Computed values

compound, symmetry, system, method, remark, smallest lanthanum–oxygen separation at maximum stress between atoms that were neighbours at zero strain [Å], longest La-O distance at maximum stress among pairs that are neighbours in the undeformed lattice [Å]
La2O3, P-3m1, "A-type structure, in tension along [2-1-10], other stresses relaxed", DFT-r2SCAN, past the first instability in r2SCAN, 2.29, 3.20